HF-induced Si–H bond breaking in the SiGe model cluster SiH(GeH3)2–H in water, 3 additional explicit H₂O, etchant at 1 mol L⁻¹, associative reaction path; ωB97M-V/C-PCM//B3LYP-D4 (remark: this method missed its lab check); relative Gibbs energy of the pre-reactive complex (25 °C, separated reactants as zero): 45.6 kJ mol⁻¹; ΔG of the adduct intermediate with respect to the separate reactants at 25 °C: 92.2 kJ mol⁻¹; ΔG(separated reactants → TS2) for Si–H bond cleavage with transfer of H at 25 °C: 99.4 kJ mol⁻¹; Gibbs free energy of the product complex relative to the separated reactants at 25 °C: -31.9 kJ mol⁻¹
CdSe in F-43m, (111) lamella of four hexagonal-stacked layers, two-interface total; r²SCAN; expansion normal to the fault plane: 0.004 Å; potential energy offset for electrons across the fault, cation-face side minus anion-face side: 0.107 eV
a-InGaZnO (In:Ga:Zn = 5:1:6), O atom (of a hydroxyl; neighbours Zn at 2.02 Å (which has 4 O), In at 2.13 Å (5 O), In at 2.52 Å (6 O); H at 1.014 Å; 1.01 Å from the defect) at interstitial H (charge +1; as a hydroxyl; nearest metals Zn at 2.5 Å, In at 2.5 Å, Ga at 2.6 Å, Zn at 2.7 Å and Zn at 3.0 Å); r²SCAN (remark: not checked against measurements; a learned potential made the glass; includes a lasting rearrangement of the glass; without the cell's charged background, about 0.2 eV higher per unit of positive charge; with the core hole its sign may differ); initial-state O 1s core-level shift (CLS) from the mean O binding energy in the defect-free film: 0.68 eV; ΔE_B(O 1s, initial state) with respect to the same site in the defect-free cell: 1.07 eV
isolated Tc⁰–La⁰ atom pair, ΔE = E_pair − ΣE_atom, lowest electronic state identified; scalar-relativistic MP2 (remark: not checked against measurements); two-body interaction energy at 0.9 Å separation: 409.5 eV; two-body interaction energy at 1 Å separation: 254.5 eV; two-body interaction energy at 1.1 Å separation: 156.6 eV; two-body interaction energy at 1.2 Å separation: 95.08 eV; two-body interaction energy at 1.3 Å separation: 56.36 eV; two-body interaction energy at 1.4 Å separation: 31.89 eV
O vacancy near the interface of the (001) face of monoclinic HfO2 on amorphous SiO2, 6.2 Å deep in the a-SiO2 layer measured from interface 1, bonded to 2 Si; r²SCAN (remark: one site in one model; includes a wider rearrangement of the stack; not converged with the cell's size; the same calculation in HSE06 missed its lab check); thermodynamic transition level ε(+2/0) referenced to the valence band maximum of monoclinic HfO2: 1.45 eV
the second transition state in the aqueous cleavage of the Si-O bond of Si(OH)3-OCH3 (a cluster model of deposited SiO2) by acid hydrolysis with H3O⁺, 3 further explicit waters, etchant at 1 mol/L, associative path; at this point: Si-O breaks and H transfer; B3LYP-D4/C-PCM; Si(central)–O(leaving) bond length: 2.084 Å; imaginary frequency magnitude: 505 cm-1
amorphous HfO2 with 6.7 OH per nm², reaction C4H9S* + H2 → BuSH + H* at a full inhibitor layer of butanethiol (bound by BuSH + OH* → C4H9S* + H2O; 3.3 per nm²), 1.19 nm² cell; rev-vdW-DF2//r2SCAN+rVV10 (remark: r2SCAN+rVV10 missed its lab check on layers' densities and losses; one patch of a glass that a learned potential made); barrier height measured from the adsorbed state: 1.85 eV; energy of the transition state with respect to the separated reactants: 1.82 eV; energy of the adsorbed products relative to the separated reactants: 1.66 eV; overall reaction energy, separated reactants to separated products: 2.15 eV; energy required to desorb the gaseous product: 0.48 eV
gas-phase dissociative electron attachment e⁻ + AlMe2(OEt) → AlMe2⁻ + OEt; CCSD(T)//ωB97X-D3(BJ) (remark: not checked against measurements; a structure keeps a stray imaginary mode); thermodynamic threshold (T = 0 K): 4.10 eV